Simulation summary

1. W₃NbSe₈ in P6̄m2, no. 187: GFN1-xTB (tight binding) (remark: without LO-TO splitting) maximum zone-center phonon frequency (no LO-TO splitting) 309 1/cm